Simulation summary

| Compound | Space group | System | Theory | Remark | Result |
|---|---|---|---|---|---|
| monoclinic Ba4Ti4Ge5O22(1 0 0) | C2/m, no. 12 | - | r²SCAN | - | surface energy 1.07 J m⁻² |
| triclinic Ba32Ga12O | P1, no. 1 | - | r2SCAN+rVV10 | - | bulk modulus B0 16 GPa |
| scheelite-type PbWO4 | I41/a | - | DD-r2SCANH with spin-orbit coupling | - | DD-r2SCANH minimum direct gap minus fundamental gap 0.12 eV |
| orthorhombic MgB4 | Pnma, no. 62 | - | r2SCAN+rVV10 | - | calculated VBM–CBM gap 0.42 eV |
| tetragonal Li3BiO4 | P42/mnm, no. 136 | neutral vacancy on the O sublattice (V_O) | r2SCAN+rVV10 | - | net moment change per monovacancy (ΔM_vac) 0.00 μ_B |
| tetragonal Zr2Sn5Te2 | I4/mmm, no. 139 | - | r²SCAN | - | net magnetic moment μ 0.00 μB per atom |
| cubic Ni6IrO8(1 0 0) | Fm-3m, no. 225 | slab: large | r²SCAN | - | adsorption energy of H2O calculated with the r²SCAN functional -1.09 eV; adsorption energy of NH3 calculated with the r²SCAN functional -1.73 eV; H2O adsorption energy minus NH3 adsorption energy with the r2SCAN meta-GGA functional 0.63 eV |
| tetragonal FeCr3N2 | P4/nmm, no. 129 | - | r²SCAN | the magnetic order is undecided | max. atomic moment 2.72 μ_B; net magnetization 0.00 T; spin polarization ratio at the Fermi energy (absolute value) 0.00 % |
| MgScCrS4 | Imma | - | HSE06 | - | calculated lowest direct bandgap 2.67 eV |
| rhombohedral Sc5B4N2H2 | R-3m, no. 166 | - | r²SCAN | - | net magnetic moment μ 0.00 μB per atom |
| tetragonal Hf3Ru4Si | P4/mmm, no. 123 | - | r²SCAN | - | G-modulus 115 GPa; Young's modulus of elasticity 293 GPa |
| Ta7Te4Se9 | R3 | - | r²SCAN | - | mass density 8.85 g/cm3; formation energy ΔEcp relative to the most competing phases 24 meV atom⁻¹; E_coh 5.13 eV/atom |
| monoclinic Sn3Ge19Si4 | C2, no. 5 | - | r2SCAN+rVV10 | - | cell volume per atom 23.4 Å³ per atom |
| triclinic NbTeSeI2 | P1, no. 1 | H interstitial defect (H_i) | r2SCAN+rVV10, against HSE06's band edges | - | depth of the donor charge transition level from the CBM 1.31 eV; acceptor transition level relative to the valence band maximum 0.67 eV; deepest defect energy level (above the VBM or below the CBM, whichever is closer) 0.67 eV; ΔE_form(H_i, q = +1, EF = E_VBM) for a H2 gas reservoir 1.33 eV |
| tetragonal SrCoN | P42/mmc, no. 131 | - | r²SCAN | - | cell volume per atom 16.9 Å³ per atom |
| Li4GaAl3Te4Se4 | P1 | (010) surface, against: water | HSE06, as a correction to r2SCAN+rVV10 | - | HSE06-calculated ionization energy (IE) 6.19 eV; electron affinity χ calculated with HSE06 3.21 eV |